Relaxed structures from a DFT study of CCHCHCHCO adsorbed on Ir(100)

They can include metastable forms and reference structures, such as a clean host or a free molecule. Learned potentials proposed many of the starting structures, and made any amorphous part.

A slab (C5H3Ir80O), relaxed in rev-vdW-DF2 with the first 48 atoms held:
89
Lattice="10.9144 0 0 0 10.9144 0 0 0 25" pbc="T T F"
Ir 0 0 6
Ir 2.729 0 6
Ir 5.457 0 6
Ir 8.186 0 6
Ir 0 2.729 6
Ir 2.729 2.729 6
Ir 5.457 2.729 6
Ir 8.186 2.729 6
Ir 0 5.457 6
Ir 2.729 5.457 6
Ir 5.457 5.457 6
Ir 8.186 5.457 6
Ir 0 8.186 6
Ir 2.729 8.186 6
Ir 5.457 8.186 6
Ir 8.186 8.186 6
Ir 1.364 1.364 7.929
Ir 4.093 1.364 7.929
Ir 6.822 1.364 7.929
Ir 9.55 1.364 7.929
Ir 1.364 4.093 7.929
Ir 4.093 4.093 7.929
Ir 6.822 4.093 7.929
Ir 9.55 4.093 7.929
Ir 1.364 6.822 7.929
Ir 4.093 6.822 7.929
Ir 6.822 6.822 7.929
Ir 9.55 6.822 7.929
Ir 1.364 9.55 7.929
Ir 4.093 9.55 7.929
Ir 6.822 9.55 7.929
Ir 9.55 9.55 7.929
Ir 0 0 9.859
Ir 2.729 0 9.859
Ir 5.457 0 9.859
Ir 8.186 0 9.859
Ir 0 2.729 9.859
Ir 2.729 2.729 9.859
Ir 5.457 2.729 9.859
Ir 8.186 2.729 9.859
Ir 0 5.457 9.859
Ir 2.729 5.457 9.859
Ir 5.457 5.457 9.859
Ir 8.186 5.457 9.859
Ir 0 8.186 9.859
Ir 2.729 8.186 9.859
Ir 5.457 8.186 9.859
Ir 8.186 8.186 9.859
Ir 1.362 1.364 11.823
Ir 4.087 1.375 11.826
Ir 6.822 1.36 11.813
Ir 9.538 1.352 11.806
Ir 1.363 4.099 11.829
Ir 4.088 4.086 11.773
Ir 6.825 4.087 11.812
Ir 9.547 4.088 11.825
Ir 1.358 6.819 11.826
Ir 4.102 6.829 11.798
Ir 6.839 6.83 11.807
Ir 9.57 6.797 11.845
Ir 9.548 9.541 11.803
Ir 1.37 9.553 11.819
Ir 4.098 9.558 11.82
Ir 6.818 9.55 11.818
Ir 5.461 0.005 13.637
Ir 8.182 2.72 13.636
Ir 8.169 5.457 13.639
Ir 0 8.207 13.644
Ir 2.734 8.188 13.629
Ir 5.462 8.18 13.634
Ir 8.187 8.189 13.637
Ir 2.731 10.913 13.633
Ir 8.184 10.91 13.636
Ir 10.903 10.907 13.633
Ir 5.449 2.745 13.688
Ir 10.901 2.706 13.684
Ir 5.459 5.438 13.678
Ir 2.799 5.49 13.656
Ir 10.904 5.499 13.722
Ir 2.759 2.745 13.818
C 4.165 4.118 14.75
C 0.897 3.437 15.309
O 0.653 4.667 15.591
C 2.047 2.704 15.871
H 1.81 1.67 16.149
C 4.002 4.131 16.206
C 2.989 3.429 16.756
H 4.699 4.718 16.811
H 2.838 3.393 17.838

A slab (C5H3Ir80O), relaxed in rev-vdW-DF2 with the first 48 atoms held:
89
Lattice="10.9144 0 0 0 10.9144 0 0 0 25" pbc="T T F"
Ir 0 0 6
Ir 2.729 0 6
Ir 5.457 0 6
Ir 8.186 0 6
Ir 0 2.729 6
Ir 2.729 2.729 6
Ir 5.457 2.729 6
Ir 8.186 2.729 6
Ir 0 5.457 6
Ir 2.729 5.457 6
Ir 5.457 5.457 6
Ir 8.186 5.457 6
Ir 0 8.186 6
Ir 2.729 8.186 6
Ir 5.457 8.186 6
Ir 8.186 8.186 6
Ir 1.364 1.364 7.929
Ir 4.093 1.364 7.929
Ir 6.822 1.364 7.929
Ir 9.55 1.364 7.929
Ir 1.364 4.093 7.929
Ir 4.093 4.093 7.929
Ir 6.822 4.093 7.929
Ir 9.55 4.093 7.929
Ir 1.364 6.822 7.929
Ir 4.093 6.822 7.929
Ir 6.822 6.822 7.929
Ir 9.55 6.822 7.929
Ir 1.364 9.55 7.929
Ir 4.093 9.55 7.929
Ir 6.822 9.55 7.929
Ir 9.55 9.55 7.929
Ir 0 0 9.859
Ir 2.729 0 9.859
Ir 5.457 0 9.859
Ir 8.186 0 9.859
Ir 0 2.729 9.859
Ir 2.729 2.729 9.859
Ir 5.457 2.729 9.859
Ir 8.186 2.729 9.859
Ir 0 5.457 9.859
Ir 2.729 5.457 9.859
Ir 5.457 5.457 9.859
Ir 8.186 5.457 9.859
Ir 0 8.186 9.859
Ir 2.729 8.186 9.859
Ir 5.457 8.186 9.859
Ir 8.186 8.186 9.859
Ir 1.332 1.347 11.823
Ir 4.067 1.364 11.798
Ir 6.815 1.364 11.813
Ir 9.534 1.362 11.843
Ir 1.353 4.072 11.815
Ir 4.09 4.098 11.797
Ir 6.83 4.095 11.816
Ir 9.555 4.103 11.818
Ir 1.392 6.797 11.769
Ir 4.101 6.821 11.801
Ir 6.834 6.846 11.822
Ir 9.563 6.83 11.814
Ir 1.354 9.556 11.814
Ir 4.075 9.555 11.811
Ir 6.827 9.574 11.845
Ir 9.551 9.562 11.812
Ir 5.364 0.017 13.631
Ir 2.743 2.727 13.627
Ir 5.421 2.741 13.626
Ir 0.021 5.462 13.623
Ir 2.74 5.453 13.627
Ir 5.456 5.468 13.63
Ir 8.188 5.477 13.629
Ir 2.742 8.169 13.622
Ir 5.444 8.186 13.633
Ir 2.683 10.911 13.648
Ir 0.094 2.746 13.682
Ir 8.102 2.815 13.674
Ir 0.088 8.12 13.682
Ir 8.193 8.204 13.715
Ir 7.946 0.103 13.878
Ir 10.822 10.871 13.962
C 10.124 9.245 14.941
C 9.542 0.967 15.194
O 9.631 2.329 15.213
C 8.929 8.937 15.671
C 8.434 0.484 15.972
C 8.031 10.04 15.982
H 8.924 8.059 16.328
H 7.821 1.232 16.483
H 7.089 9.799 16.478

A slab (C5H3Ir80O), relaxed in rev-vdW-DF2 with the first 48 atoms held:
89
Lattice="10.9144 0 0 0 10.9144 0 0 0 25" pbc="T T F"
Ir 0 0 6
Ir 2.729 0 6
Ir 5.457 0 6
Ir 8.186 0 6
Ir 0 2.729 6
Ir 2.729 2.729 6
Ir 5.457 2.729 6
Ir 8.186 2.729 6
Ir 0 5.457 6
Ir 2.729 5.457 6
Ir 5.457 5.457 6
Ir 8.186 5.457 6
Ir 0 8.186 6
Ir 2.729 8.186 6
Ir 5.457 8.186 6
Ir 8.186 8.186 6
Ir 1.364 1.364 7.929
Ir 4.093 1.364 7.929
Ir 6.822 1.364 7.929
Ir 9.55 1.364 7.929
Ir 1.364 4.093 7.929
Ir 4.093 4.093 7.929
Ir 6.822 4.093 7.929
Ir 9.55 4.093 7.929
Ir 1.364 6.822 7.929
Ir 4.093 6.822 7.929
Ir 6.822 6.822 7.929
Ir 9.55 6.822 7.929
Ir 1.364 9.55 7.929
Ir 4.093 9.55 7.929
Ir 6.822 9.55 7.929
Ir 9.55 9.55 7.929
Ir 0 0 9.859
Ir 2.729 0 9.859
Ir 5.457 0 9.859
Ir 8.186 0 9.859
Ir 0 2.729 9.859
Ir 2.729 2.729 9.859
Ir 5.457 2.729 9.859
Ir 8.186 2.729 9.859
Ir 0 5.457 9.859
Ir 2.729 5.457 9.859
Ir 5.457 5.457 9.859
Ir 8.186 5.457 9.859
Ir 0 8.186 9.859
Ir 2.729 8.186 9.859
Ir 5.457 8.186 9.859
Ir 8.186 8.186 9.859
Ir 1.373 1.355 11.803
Ir 4.095 1.371 11.818
Ir 6.834 1.381 11.834
Ir 9.555 1.358 11.809
Ir 1.363 4.091 11.807
Ir 4.091 4.09 11.819
Ir 6.815 4.099 11.809
Ir 9.536 4.092 11.773
Ir 1.359 6.816 11.825
Ir 4.088 6.819 11.811
Ir 6.822 6.827 11.833
Ir 9.555 6.828 11.822
Ir 1.356 9.549 11.811
Ir 9.532 9.536 11.846
Ir 4.091 9.559 11.8
Ir 6.83 9.551 11.832
Ir 0.006 0.01 13.634
Ir 5.451 0.003 13.638
Ir 8.19 0.023 13.647
Ir 2.718 2.727 13.631
Ir 5.449 2.737 13.639
Ir 2.729 5.455 13.635
Ir 5.446 5.461 13.635
Ir 0.018 8.191 13.642
Ir 2.726 8.19 13.632
Ir 5.417 8.2 13.625
Ir 2.727 10.912 13.634
Ir 0.005 2.748 13.661
Ir -0.001 5.438 13.687
Ir 8.182 8.233 13.723
Ir 8.149 2.719 13.766
Ir 8.215 5.478 13.774
C 9.548 4.013 14.687
C 7.862 6.233 15.572
O 7.824 7.509 15.677
C 8.931 3.404 15.842
H 9.406 2.506 16.25
C 7.656 5.392 16.717
C 8.073 4.092 16.78
H 7.165 5.851 17.579
H 7.831 3.529 17.686

A slab (C5H3Ir80O), relaxed in rev-vdW-DF2 with the first 48 atoms held:
89
Lattice="10.9144 0 0 0 10.9144 0 0 0 25" pbc="T T F"
Ir 0 0 6
Ir 2.729 0 6
Ir 5.457 0 6
Ir 8.186 0 6
Ir 0 2.729 6
Ir 2.729 2.729 6
Ir 5.457 2.729 6
Ir 8.186 2.729 6
Ir 0 5.457 6
Ir 2.729 5.457 6
Ir 5.457 5.457 6
Ir 8.186 5.457 6
Ir 0 8.186 6
Ir 2.729 8.186 6
Ir 5.457 8.186 6
Ir 8.186 8.186 6
Ir 1.364 1.364 7.929
Ir 4.093 1.364 7.929
Ir 6.822 1.364 7.929
Ir 9.55 1.364 7.929
Ir 1.364 4.093 7.929
Ir 4.093 4.093 7.929
Ir 6.822 4.093 7.929
Ir 9.55 4.093 7.929
Ir 1.364 6.822 7.929
Ir 4.093 6.822 7.929
Ir 6.822 6.822 7.929
Ir 9.55 6.822 7.929
Ir 1.364 9.55 7.929
Ir 4.093 9.55 7.929
Ir 6.822 9.55 7.929
Ir 9.55 9.55 7.929
Ir 0 0 9.859
Ir 2.729 0 9.859
Ir 5.457 0 9.859
Ir 8.186 0 9.859
Ir 0 2.729 9.859
Ir 2.729 2.729 9.859
Ir 5.457 2.729 9.859
Ir 8.186 2.729 9.859
Ir 0 5.457 9.859
Ir 2.729 5.457 9.859
Ir 5.457 5.457 9.859
Ir 8.186 5.457 9.859
Ir 0 8.186 9.859
Ir 2.729 8.186 9.859
Ir 5.457 8.186 9.859
Ir 8.186 8.186 9.859
Ir 4.108 1.349 11.829
Ir 1.368 1.366 11.801
Ir 6.825 1.369 11.807
Ir 9.553 1.365 11.813
Ir 1.365 4.096 11.818
Ir 4.084 4.085 11.802
Ir 6.827 4.09 11.804
Ir 9.556 4.082 11.808
Ir 1.364 6.817 11.817
Ir 4.108 6.83 11.832
Ir 6.83 6.831 11.776
Ir 9.539 6.823 11.822
Ir 1.36 9.546 11.818
Ir 4.088 9.548 11.825
Ir 6.815 9.555 11.818
Ir 9.547 9.553 11.83
Ir 0.003 0.008 13.638
Ir 2.71 0.006 13.637
Ir 0.004 2.724 13.634
Ir 2.724 2.727 13.635
Ir 5.454 2.748 13.629
Ir 8.192 2.72 13.633
Ir 2.73 5.45 13.636
Ir 10.912 5.448 13.634
Ir 0.009 8.181 13.631
Ir 2.723 8.184 13.634
Ir 8.172 0.019 13.714
Ir 5.429 0.073 13.688
Ir 5.478 5.447 13.681
Ir 8.175 5.444 13.684
Ir 5.435 8.11 13.734
Ir 8.216 8.107 13.837
C 6.811 6.671 14.767
C 7.434 9.696 15.121
O 6.065 9.662 15.227
C 8.232 8.773 15.915
C 6.851 6.785 16.226
H 9.217 9.143 16.215
H 6.295 6.061 16.827
C 7.569 7.784 16.784
H 7.663 7.886 17.868

A slab (C5H3Ir80O), relaxed in rev-vdW-DF2 with the first 48 atoms held:
89
Lattice="10.9144 0 0 0 10.9144 0 0 0 25" pbc="T T F"
Ir 0 0 6
Ir 2.729 0 6
Ir 5.457 0 6
Ir 8.186 0 6
Ir 0 2.729 6
Ir 2.729 2.729 6
Ir 5.457 2.729 6
Ir 8.186 2.729 6
Ir 0 5.457 6
Ir 2.729 5.457 6
Ir 5.457 5.457 6
Ir 8.186 5.457 6
Ir 0 8.186 6
Ir 2.729 8.186 6
Ir 5.457 8.186 6
Ir 8.186 8.186 6
Ir 1.364 1.364 7.929
Ir 4.093 1.364 7.929
Ir 6.822 1.364 7.929
Ir 9.55 1.364 7.929
Ir 1.364 4.093 7.929
Ir 4.093 4.093 7.929
Ir 6.822 4.093 7.929
Ir 9.55 4.093 7.929
Ir 1.364 6.822 7.929
Ir 4.093 6.822 7.929
Ir 6.822 6.822 7.929
Ir 9.55 6.822 7.929
Ir 1.364 9.55 7.929
Ir 4.093 9.55 7.929
Ir 6.822 9.55 7.929
Ir 9.55 9.55 7.929
Ir 0 0 9.859
Ir 2.729 0 9.859
Ir 5.457 0 9.859
Ir 8.186 0 9.859
Ir 0 2.729 9.859
Ir 2.729 2.729 9.859
Ir 5.457 2.729 9.859
Ir 8.186 2.729 9.859
Ir 0 5.457 9.859
Ir 2.729 5.457 9.859
Ir 5.457 5.457 9.859
Ir 8.186 5.457 9.859
Ir 0 8.186 9.859
Ir 2.729 8.186 9.859
Ir 5.457 8.186 9.859
Ir 8.186 8.186 9.859
Ir 1.38 1.382 11.806
Ir 4.106 1.365 11.814
Ir 6.829 1.352 11.836
Ir 9.547 1.383 11.807
Ir 1.36 4.103 11.836
Ir 4.093 4.094 11.814
Ir 6.82 4.095 11.824
Ir 9.554 4.097 11.844
Ir 1.361 6.824 11.823
Ir 4.087 6.825 11.815
Ir 6.809 6.808 11.805
Ir 9.548 6.819 11.818
Ir 1.374 9.539 11.818
Ir 4.094 9.543 11.817
Ir 6.818 9.534 11.813
Ir 9.558 9.557 11.78
Ir 0.052 0.047 13.636
Ir 2.751 0.006 13.627
Ir 2.746 2.734 13.642
Ir 5.452 2.731 13.643
Ir 2.73 5.462 13.641
Ir 5.452 5.457 13.638
Ir 8.175 5.476 13.641
Ir 2.722 8.185 13.643
Ir 5.454 8.177 13.638
Ir 5.451 10.907 13.639
Ir 0 2.714 13.708
Ir 8.198 2.724 13.7
Ir 0.005 5.485 13.651
Ir 8.167 8.169 13.716
Ir 10.878 8.246 13.74
Ir 8.197 10.906 13.7
C 9.438 9.302 14.784
C 10.424 0.494 15.642
C 8.808 2.459 15.639
C 9.23 10.487 15.592
C 10.239 1.978 15.66
H 0.338 0.146 16.276
H 10.829 2.5 16.429
H 8.465 10.501 16.384
O 8.141 2.754 16.598
